First-principles data

GGA-PBEsol gives Ca4Fe (space group Pm-3m) (on the lattice of Ca4Pt) a density of states within about 0.2 eV of the Fermi level of 1.081 states/eV per atom, a spin polarisation near the Fermi level of -35.79 % and a largest spin moment on one atom of 2.304 μB.

GGA-PBEsol gives LiNi2Sb (space group Fm-3m) a density of states within about 0.2 eV of the Fermi level of 0.550 states/eV per atom and a mean Fermi velocity of 5.679 10⁵ m/s.

GGA-PBEsol gives ordered GaAs0.4Sb0.6 (space group R3m) a density of states within about 0.2 eV of the Fermi level of 0.035 states/eV per atom.

GGA-PBEsol gives LaAuZnGa2 (space group I-4m2) a density of states within about 0.2 eV of the Fermi level of 0.367 states/eV per atom, a shear modulus (Hill average) of 42.64 GPa, a Young's modulus (Hill average) of 111.1 GPa, an elastic constant C11 of 156.8 GPa, an elastic constant C12 of 40.28 GPa and an elastic constant C13 of 77.60 GPa.

LDA gives Ta4AlGe (space group I422) a density of states within about 0.2 eV of the Fermi level of 0.606 states/eV per atom.

r²SCAN gives TiTaMnNi (space group F-43m) (remark: doubtful: the cells may be in different spin or electronic states, so their differences needn't come from the stated change) a density of states within about 0.2 eV of the Fermi level of 1.100 states/eV per atom and a mean Fermi velocity of 2.832 10⁵ m/s.

r²SCAN gives ordered In0.75Al0.25Bi (space group R3m) a density of states within about 0.2 eV of the Fermi level of 0.048 states/eV per atom.

LDA gives TaMo5 (space group P-3m1) a density of states within about 0.2 eV of the Fermi level of 0.543 states/eV per atom.

MS1 gives YHfPdCu (space group F-43m) a density of states within about 0.2 eV of the Fermi level of 0.685 states/eV per atom and a mean Fermi velocity of 3.731 10⁵ m/s.

optB86b-vdW predicts that YNi2Al (space group P4/mmm) (on the lattice of ScNi2Al) has a density of states within about 0.2 eV of the Fermi level of 0.564 states/eV per atom and a mean Fermi velocity of 4.918 10⁵ m/s.

optB88-vdW predicts that Zr3SnH (space group Pm-3m) has a density of states within about 0.2 eV of the Fermi level of 1.144 states/eV per atom.

LDA predicts that MoFeCoSi (space group F-43m) has a density of states within about 0.2 eV of the Fermi level of 1.027 states/eV per atom, a mean Fermi velocity of 2.208 10⁵ m/s, a spin polarisation near the Fermi level of -2.68 % and a largest spin moment on one atom of 1.151 μB.

LDA predicts that Ti6AuPd (space group Pm-3) has a density of states within about 0.2 eV of the Fermi level of 1.158 states/eV per atom.

LDA predicts that Ir2Rh2Cu (space group Cm) (at 20 GPa) has a density of states within about 0.2 eV of the Fermi level of 0.873 states/eV per atom.

rSCAN predicts that VWCo2Sb2 (space group P-4m2) has a density of states within about 0.2 eV of the Fermi level of 0.662 states/eV per atom, a spin polarisation near the Fermi level of 92.50 % and a largest spin moment on one atom of 2.317 μB.

GGA-PBEsol predicts that ordered Mg2PtIn0.5Al0.5 (space group P-6m2) has a density of states within about 0.2 eV of the Fermi level of 0.316 states/eV per atom.

GGA-PBEsol predicts that Ru7Al (space group Fmm2) has a density of states within about 0.2 eV of the Fermi level of 0.930 states/eV per atom.

GGA-PBEsol predicts that AgPt5 (space group P4/mmm) (lattice parameters set to AgAl5 values) has a density of states within about 0.2 eV of the Fermi level of 1.468 states/eV per atom, a Drude plasma energy (mean over directions) of 5.258 eV, a Drude plasma energy (in the basal plane) of 5.765 eV, a Drude plasma energy (along c) of 4.058 eV, a resistivity times mean free path, ρλ (mean over directions) of 7.456 10⁻¹⁶ Ω m² and a resistivity times mean free path, ρλ (in the basal plane) of 5.919 10⁻¹⁶ Ω m².

r2SCAN-L gives TaTiCN (space group Pmm2) a density of states within about 0.2 eV of the Fermi level of 0.739 states/eV per atom and a mean Fermi velocity of 2.558 10⁵ m/s.

MS1 gives LaLuSbTe (space group R3m) a density of states within about 0.2 eV of the Fermi level of 0.399 states/eV per atom and a mean Fermi velocity of 6.399 10⁵ m/s.

GGA-PBEsol predicts that KBaTi2O6 (space group Pmm2) has a density of states within about 0.2 eV of the Fermi level of 0.513 states/eV per atom, a shear modulus (Hill average) of 76.57 GPa, a Young's modulus (Hill average) of 190.8 GPa, a Poisson's ratio (Hill average) of 0.246, a longitudinal speed of sound in a polycrystal of 6.772 km/s and a transverse speed of sound in a polycrystal of 3.933 km/s.

TM gives Ti3Rh2Ag (space group P4/mmm) (remark: doubtful) a density of states within about 0.2 eV of the Fermi level of 1.036 states/eV per atom.

GGA-PBEsol gives Ca2Ag3La (space group P4/mmm) a density of states within about 0.2 eV of the Fermi level of 0.821 states/eV per atom, a Drude plasma energy (mean over directions) of 4.507 eV, a Drude plasma energy (in the basal plane) of 4.761 eV, a Drude plasma energy (along c) of 3.952 eV, a resistivity times mean free path, ρλ (mean over directions) of 12.40 10⁻¹⁶ Ω m² and a resistivity times mean free path, ρλ (in the basal plane) of 11.23 10⁻¹⁶ Ω m².

r2SCAN+SOC gives TiPt5 (space group Cmmm) (lattice parameters set to TiRu5 values) a density of states within about 0.2 eV of the Fermi level of 0.674 states/eV per atom.